DFT results

Task: estimate the PBE+D3(BJ) result for Sn3ZnO4 (Pmm2).
Answer: low-frequency dielectric constant 16.5

Q: What does HSE give for rock-salt cadmium monosulfide?
A: The calculated energy band gap is 1.22 eV.
In experiments on CdS (hexagonal), the band gap is 2.5 eV (direct, bulk).

Task: estimate the r²SCAN+D3(BJ) result for Ca2TlTaO6 (P4/mmm).
Answer: lowest zone-center optical phonon frequency (negative if imaginary) -215.8 cm⁻¹

Q: What does vdW-DF-cx give for fluorite-type cobalt disilicide (Fm-3m)?
A: The elastic stiffness c44 is 87.67 GPa.
Experimentally, it has a C44 of 84 GPa (single crystal, 298 K, ultrasonic).

Task: estimate the GGA-PBE result for Ge4SnC3 (P3m1).
Answer: a-axis lattice constant 3.514 Å, unit-cell parameter c 12.10 Å, density 5.714 g/cc and mean nearest-neighbor separation 1.995 Å

Q: What does GGA-PBEsol give for Y2Sc2InN5 (I4/mmm) (-0.8% biaxial strain in the (001) plane)?
A: The calculated E_g^dir is 0.157 eV.

Task: estimate the GGA-PBEsol result for TiTaNbC3 (P3m1).
Answer: V/N 10.6 Å³/atom

Task: estimate the GGA-PBEsol result for TaSe2 (P63/mmc).
Answer: density of states N(E) averaged over approximately E_F ± 0.2 eV 0.774 states/eV per atom

Task: estimate the GGA-PBEsol result for Y3Sc2InN6 (P3m1).
Answer: elastic stiffness c33 354.9 GPa, elastic stiffness c44 107.9 GPa, Hill-averaged Poisson ratio 0.236, v_L (polycrystal) 7.567 km s⁻¹, transverse sound velocity v_t of the polycrystalline aggregate 4.450 km s⁻¹ and Θ_D (elastic) 625.4 K

Task: estimate the PBE+U result for Mn2Tl2O5 (Cmc21).
Answer: magnetic moment per atom 0.00 μB per atom

Q: What does PET-OMat-S (machine-learned potential) give for Pb2TiCrO6 (P4/mmm)?
A: The elastic stiffness c44 is 93.63 GPa.

Q: What does PBE+D3(BJ) give for PtSeTe (P3m1) (under an applied pressure of 0.5 GPa)?
A: The lowest zone-center optical phonon frequency (negative if imaginary) is 123.6 cm⁻¹.

Q: What does PET-OMat-S (machine-learned potential) give for Fe3PdNi2 (C2/m) (remark: without LO-TO splitting)?
A: The highest optical phonon frequency at Γ is 279 cm⁻¹.

Q: What does rev-vdW-DF2 give for an atomically thin sheet of SnGeSb4Te8?
A: The hole conductivity effective mass (directional harmonic mean) is 0.415 m_e.

Q: What does r²SCAN give for Ga4P2AsSb (Cm)?
A: The transverse sound velocity v_t of the polycrystalline aggregate is 3.117 km s⁻¹ and the Θ_D (elastic) is 362.1 K.

Task: estimate the HSE03 result for an atomically thin sheet of SnSSe.
Answer: calculated energy band gap 1.52 eV